DFT results

compound; case; functional; remark; solution energy (taking up wurtzite BeO and giving off monoclinic HfO2) [eV per Be]
freestanding (001)-oriented monoclinic Hf₀.₅Zr₀.₅O₂ (P21/c) thin film with a thickness of 6 cation layers; layer-ordered Hf/Zr, (2×1) surface cell, no adsorbates, 1 Be on Hf sites with 1 O vacancy per 53 Å² cell, dopants in the middle layers; r2SCAN on r2SCAN+rVV10 geometries; not checked against measurements; 2.299